Simulation summary

At the DFT (r2SCAN) level, Ag8H [Fm-3m] (no spin) shows an average volume per atom of 16 Å^3/atom.
At the hybrid DFT (HSE06) level, tetragonal CuAl₃P₂Se₂ [P-4m2] shows an average volume per atom of 21 Å^3/atom.
According to hybrid DFT (HSE06), La4AgO7 [C2/m] has an average volume per atom of 16 Å^3/atom.
According to r2SCAN+U, triclinic Ca₁₂Fe₈HfZr₇Si₄O₄₈ [P-1] has an average volume per atom of 13 Å^3/atom.